Simulation summary

CdI2-type SiS2 (P-3m1), -1.5% biaxial strain in the (0001) plane by MACE-MPA-0+D3(BJ) (machine-learned potential) -> E$_{strained}$ − E$_{unstrained}$ 8.141 meV per atom, mean in-plane stress (negative in compression) -4.991 GPa
Ti$_{5}$Ga intermetallic (Cmmm, orthorhombic), +1% [001] uniaxial strain by SevenNet-0 (machine-learned potential) (remark: doubtful: it relaxed to a cell whose proportions differ from the given one's by over 8%) -> E$_{strained}$ − E$_{unstrained}$ 0.152 meV per atom, σ (uniaxial, tension positive) 0.283 GPa
Na2GeN2 (I4/mmm), -1.5% biaxial strain in the (100) plane by DFT (PBEsol) -> E$_{strained}$ − E$_{unstrained}$ 2.804 meV per atom, mean in-plane stress (negative in compression) -1.899 GPa
rocksalt zinc oxide (Fm$\bar{3}$m, cubic), -0.75% [001] uniaxial strain by rigid-ion Morse (force field) -> E$_{strained}$ − E$_{unstrained}$ 0.428 meV per atom, σ (uniaxial, tension positive) -2.057 GPa
lanthanum chromium molybdenum oxide La$_{2}$CrMoO$_{8}$ (C2, monoclinic), +2% [001] uniaxial strain by r2SCAN meta-GGA (remark: doubtful) -> E$_{strained}$ − E$_{unstrained}$ 1.099 meV per atom, σ (uniaxial, tension positive) 1.352 GPa
cubic Na3Sb (Fm-3m), -1% uniaxial strain along [001] by DFT (PBEsol) -> E$_{strained}$ − E$_{unstrained}$ 0.099 meV per atom, σ (uniaxial, tension positive) -0.098 GPa
cadmium metaborate (Cccm, orthorhombic), +1.6% [100] uniaxial strain by r2SCAN meta-GGA -> E$_{strained}$ − E$_{unstrained}$ 3.472 meV per atom, σ (uniaxial, tension positive) 7.427 GPa
lead tin sulfide Pb$_{2}$SnS$_{3}$ (Immm, orthorhombic), biaxially strained by +0.5% in the (010) plane by r2SCAN meta-GGA -> E$_{strained}$ − E$_{unstrained}$ 0.610 meV per atom, mean in-plane stress (negative in compression) 0.741 GPa